Calculated properties

[HSE06] D019 Co3Pt in P63/mmc: net magnetization = 1.55 Bohr magnetons per atom